Calculated properties

compound & space group & system & theory & work function [eV] \\
\hline
tetragonal ordered MgSn0.5Si0.5N2 & I-4 & (100) surface plane, thickness t = 7.1 Å & WC & 5.22 \\
orthorhombic cobalt nickel boride CoNiB & Fmmm & (110) surface plane, thickness t = 5.3 Å & DFT (PBEsol) & 4.86 \\